{"formula": "a free-standing (011) film of 6 cation layers cut from polar orthorhombic (Pca21) HfO2", "case": "polar axis c, with 3 H2O taken up on each face and 1 × (H⁺ taken off on the positive face and H⁺ added on the negative face) per 37 Å² cell", "xc": "r2SCAN+rVV10", "remark": "not checked against measurements", "average M–H2O bond length for H2O attached to 1 metal center at the P+ surface [Å]": 2.16, "avg. Bader partial charge of H2O (bound to 1 cation, positive polar surface) [e]": 0.01}